{"compound": "substitutional Nb at a lattice site 2.0 Å below the ferromagnetic Ni(111) surface", "method": "rev-vdW-DF2", "remark": "this method missed its lab check on pure metals", "formation energy of substitutional Nb on the Ni site, referenced to solid Nb and ferromagnetic solid Ni [eV]": -1.06, "solute segregation energy (zero at the corresponding site 4.0 Å deep, negative where this site is more stable) [eV]": -0.31}
{"compound": "Si/Ti-terminated TiSi(210) with one Si atom 0.7 Å below the surface replaced by P", "system": "axes b < c < a", "method": "rev-vdW-DF2", "remark": "this method missed its lab check on pure metals", "E_subst for P replacing Si, with μ(P) = E(PH3, gas) − (3/2)E(H2, gas) and μ(Si) = E(solid Si) per atom [eV]": -1.07, "solute segregation energy (zero at the corresponding site 5.0 Å deep, negative where this site is more stable) [eV]": -0.22}
{"compound": "Nb substituting for one Rh atom 4.5 Å beneath the stepped Rh(211) surface", "method": "r2SCAN+rVV10 on rescaled rev-vdW-DF2 geometries", "remark": "the same calculation in rev-vdW-DF2 missed its lab check on pure metals; the slab may have a lower magnetic state", "substitution energy of Nb for Rh relative to bulk Nb and bulk Rh [eV]": -1.76}
{"compound": "one zinc atom incorporated on the nickel sublattice of NiAl at 1.4 Å below the aluminum-terminated (100) face", "method": "r2SCAN+rVV10 on rescaled rev-vdW-DF2 geometries", "remark": "the same calculation in rev-vdW-DF2 missed its lab check on pure metals; the clean slab may be magnetic", "formation energy of substitutional Zn on the Ni site, referenced to solid Zn and ferromagnetic solid Ni [eV]": 1.57}
{"compound": "palladium replacing one aluminum atom in the outermost layer of the (110) surface of IrAl terminated by aluminum and iridium", "method": "rev-vdW-DF2", "remark": "this method missed its lab check on pure metals", "substitution energy of Pd for Al relative to bulk Pd and bulk Al [eV]": 2.23, "solute segregation energy (zero at the corresponding site 4.4 Å deep, negative where this site is more stable) [eV]": -0.83}
{"compound": "Ga substituting for one Sc atom at a depth of 2.6 Å in Sc-terminated ScSi(010)", "system": "axes c < a < b", "method": "BEEF-vdW on rescaled rev-vdW-DF2 geometries", "remark": "the same calculation in rev-vdW-DF2 missed its lab check on pure metals; run without spin, though it may be magnetic", "E_subst for Ga replacing Sc, with μ(Ga) = E(GaH3, gas) − (3/2)E(H2, gas) and μ(Sc) = E(solid Sc) per atom [eV]": 1.42}
{"compound": "Zr substituting for one Si atom at a depth of 1.9 Å in Si-terminated TaSi2(10-12)", "system": "Zr relaxes off the site", "method": "RPBE on rescaled rev-vdW-DF2 geometries", "remark": "the same calculation in rev-vdW-DF2 missed its lab check on pure metals; a host atom moved far off its site", "substitution energy of Zr for Si relative to bulk Zr and bulk Si [eV]": 1.87, "solute segregation energy (zero at the corresponding site 4.2 Å deep, negative where this site is more stable) [eV]": 0.10}
{"compound": "RhAl(110) slab with one Pd atom substituted at the Rh site 0.2 Å below its Al/Rh-terminated surface", "method": "RPBE on rescaled rev-vdW-DF2 geometries", "remark": "the same calculation in rev-vdW-DF2 missed its lab check on pure metals", "substitution energy of Pd for Rh relative to bulk Pd and bulk Rh [eV]": -0.04, "solute segregation energy (zero at the corresponding site 4.3 Å deep, negative where this site is more stable) [eV]": -0.63}
{"compound": "Si/Ti-terminated Ti5Si3(0001) with one Si atom 2.6 Å below the surface replaced by Ni", "method": "r2SCAN+rVV10 on rescaled rev-vdW-DF2 geometries", "remark": "the same calculation in rev-vdW-DF2 missed its lab check on pure metals; the slab may have a lower magnetic state", "E_sub (Ni replacing Si, vs. solid Si and FM solid Ni) [eV]": 1.44, "solute segregation energy (zero at the corresponding site 5.1 Å deep, negative where this site is more stable) [eV]": -0.33}
{"compound": "Mg substituting for one Mo atom at a depth of 1.2 Å in Si-terminated hexagonal MoSi2(10-11)", "system": "Mg relaxes off the site", "method": "rev-vdW-DF2", "remark": "this method missed its lab check on pure metals", "substitution energy of Mg for Mo relative to bulk Mg and bulk Mo [eV]": 1.13, "solute segregation energy (zero at the corresponding site 4.6 Å deep, negative where this site is more stable) [eV]": -1.43}
{"compound": "S in place of one Zr atom 4.3 Å below the Si-terminated ZrSi2(021) surface", "system": "axes c < a < b, S relaxes off the site", "method": "rev-vdW-DF2", "remark": "this method missed its lab check on pure metals", "substitutional formation energy E_f (μ_S from gaseous H2S minus H2, μ_Zr from bulk solid Zr) [eV]": 4.18, "solute segregation energy (zero at the corresponding site 4.6 Å deep, negative where this site is more stable) [eV]": 0.34}
{"compound": "H substituting for one Ru atom at a depth of 3.0 Å in Ru(10-10)", "system": "H sits at the side of the vacancy, whose formation is included", "method": "BEEF-vdW on rescaled rev-vdW-DF2 geometries", "remark": "the same calculation in rev-vdW-DF2 missed its lab check on pure metals", "substitution energy of H for Ru, H from gaseous ½ H2, Ru returned to solid Ru [eV]": 2.60, "solute segregation energy (zero at the corresponding site 4.6 Å deep, negative where this site is more stable) [eV]": -0.03}
{"compound": "Ru-site Re in amorphous Ru46W28N26", "system": "mean over sites", "method": "PBEsol on r2SCAN geometries", "remark": "not checked against measurements; a learned potential made the glass; only 2 sites gave a value", "substitution energy with bulk Re and bulk Ru as reference states [eV]": -0.24}
{"compound": "one palladium atom incorporated on the molybdenum sublattice of Mo3Si at 4.1 Å below the silicon-terminated (110) face", "method": "r2SCAN+rVV10 on rescaled rev-vdW-DF2 geometries", "remark": "the same calculation in rev-vdW-DF2 missed its lab check on pure metals", "substitution energy of Pd for Mo relative to bulk Pd and bulk Mo [eV]": 1.40}
{"compound": "Ag substituting for one Ti atom at a depth of 2.2 Å in Ti(0001)", "method": "RPBE on rescaled rev-vdW-DF2 geometries", "remark": "the same calculation in rev-vdW-DF2 missed its lab check on pure metals; magnetic, but relaxed without spin", "substitution energy of Ag for Ti relative to bulk Ag and bulk Ti [eV]": 0.59, "solute segregation energy (zero at the corresponding site 4.5 Å deep, negative where this site is more stable) [eV]": 0.36}
{"compound": "Pd in place of one Ta atom 3.7 Å below the N-terminated ε-TaN(10-11) surface", "method": "BEEF-vdW on rescaled rev-vdW-DF2 geometries", "remark": "the same calculation in rev-vdW-DF2 missed its lab check on pure metals; metastable, as a structure with a displaced host atom lies over 1 eV lower", "substitution energy of Pd for Ta relative to bulk Pd and bulk Ta [eV]": 4.97}